First-principles data

BaBe3O4 (P-62c, No. 190) by r2SCAN, on the structure from r2SCAN, of the electrons alone → refractive index in r2SCAN 1.784, birefringence in r2SCAN 0.022
zinc-blende BP (F-43m, No. 216) by r2SCAN, on the structure from r2SCAN, of the electrons alone → refractive index in r2SCAN 2.957, birefringence in r2SCAN 0.000; vs lab value: refractive index 3.25 (at 589 nm)
NaZnP (Pnma, No. 62) by r2SCAN, on the structure from LAK, of the electrons alone, at long wavelengths → refractive index in r2SCAN 3.053, birefringence in r2SCAN 0.252
RbTaF6 (Fm-3m, No. 225) by r2SCAN, on the structure from HSE06, of the electrons alone → refractive index in r2SCAN 1.282, birefringence in r2SCAN 0.000
KCuHf(CN2)3 (P6_3, No. 173) by r2SCAN, on the structure from r2SCANh, of the electrons alone, at long wavelengths → refractive index in r2SCAN 2.151, birefringence in r2SCAN 0.361
SrAg2SiSe4 (I-42m, No. 121) by r2SCAN, on the structure from HSE06, of the electrons alone → refractive index in r2SCAN 2.565, birefringence in r2SCAN 0.276
SbAsClF7 (P-1, No. 2) by r2SCAN, on the structure from r2SCAN+D4, of the electrons alone → refractive index in r2SCAN 1.508, birefringence in r2SCAN 0.110
ZnBe4S5 (P3m1) by r2SCAN, on the structure from HSE06, of the electrons alone, at long wavelengths → refractive index in r2SCAN 2.249, birefringence in r2SCAN 0.030
LuCuS2 (P3m1) by r2SCAN, on the structure from HSEsol, of the electrons alone, at long wavelengths → refractive index in r2SCAN 2.775, birefringence in r2SCAN 0.046
Ag2S (Cmcm, No. 63) by r2SCAN, on the structure from r2SCANh, of the electrons alone, at long wavelengths → refractive index in r2SCAN 2.849, birefringence in r2SCAN 0.298; vs lab value: Ag2S (P21/c): refractive index 3.55 (at 589 nm, only one index listed)
YWN3 (Ama2, No. 40) by r2SCAN, on the structure from r2SCAN, of the electrons alone, at long wavelengths → refractive index in r2SCAN 2.993, birefringence in r2SCAN 0.390
AlNbMoO7 (R3, No. 146) by r2SCAN, on the structure from r2SCAN, of the electrons alone → refractive index in r2SCAN 1.691, birefringence in r2SCAN 0.095
LiAg2SbS3 (Cc, No. 9) by r2SCAN, on the structure from r2SCAN+rVV10, of the electrons alone, at long wavelengths → refractive index in r2SCAN 2.676, birefringence in r2SCAN 0.213
RbSbAs (C2/m, No. 12) by r2SCAN, on the structure from r2SCAN+rVV10, of the electrons alone → refractive index in r2SCAN 2.780, birefringence in r2SCAN 0.661